## AlCr2V2C3 MAX phase, double counting: fixed, kelvin: 600
PBEsol+DMFT at 600 K with a fixed double counting results
magnetic-ion contribution to the states at the poorer edge of the DMFT gap (0 if there is no gap or a wide band sets it): 0.0 %

## FrFeF3 (C2/c), double counting: following, kelvin: 600
PBEsol+DMFT at 600 K results
magnetic-ion contribution to the states at the poorer edge of the DMFT gap (0 if there is no gap or a wide band sets it): 96 %

## CrLiRb2F6 (#225), double counting: following, kelvin: 600
PBEsol+DMFT at 600 K results
magnetic-ion contribution to the states at the poorer edge of the DMFT gap (0 if there is no gap or a wide band sets it): 86 %
mean persistent Cr moment (DMFT): 2.9 Bohr magnetons

## Mn2La2SiO7 (#113), double counting: following, kelvin: 600
PBEsol+DMFT at 600 K results
magnetic-ion contribution to the states at the poorer edge of the DMFT gap (0 if there is no gap or a wide band sets it): 39 %

## Fe3Co4Ga (Im-3m), double counting: fixed, kelvin: 1200
PBEsol+DMFT at 1200 K with a fixed double counting results
magnetic-ion contribution to the states at the poorer edge of the DMFT gap (0 if there is no gap or a wide band sets it): 0.0 %

## Mn3YLa2P3O3 (#67), u: 6.0, double counting: following, kelvin: 600
PBEsol+DMFT at 600 K with U = 6 eV results
magnetic-ion contribution to the states at the poorer edge of the DMFT gap (0 if there is no gap or a wide band sets it): 40 %

## PdCo5 (#129)
PBEsol+DMFT at 600 K with a fixed double counting results
magnetic-ion contribution to the states at the poorer edge of the DMFT gap (0 if there is no gap or a wide band sets it): 0.0 %
mean persistent Co moment (DMFT): 1.2 Bohr magnetons

## TcReCa2O6 (#14), double counting: following, kelvin: 600
PBEsol+DMFT at 600 K results
magnetic-ion contribution to the states at the poorer edge of the DMFT gap (0 if there is no gap or a wide band sets it): 0.0 %

## MnO (#216), double counting: following, kelvin: 600
PBEsol+DMFT at 600 K results
magnetic-ion contribution to the states at the poorer edge of the DMFT gap (0 if there is no gap or a wide band sets it): 0.0 %

## Co2FeMn (#225), double counting: fixed, kelvin: 600
PBEsol+DMFT at 600 K with a fixed double counting results
magnetic-ion contribution to the states at the poorer edge of the DMFT gap (0 if there is no gap or a wide band sets it): 0.0 %

## MnNbSi (#189), j: 0.89, double counting: fixed, kelvin: 600
PBEsol+DMFT at 600 K with J = 0.89 eV and a fixed double counting results
magnetic-ion contribution to the states at the poorer edge of the DMFT gap (0 if there is no gap or a wide band sets it): 0.0 %

## Co2La2GeSi (#99), double counting: fixed, kelvin: 600
PBEsol+DMFT at 600 K with a fixed double counting results
magnetic-ion contribution to the states at the poorer edge of the DMFT gap (0 if there is no gap or a wide band sets it): 0.0 %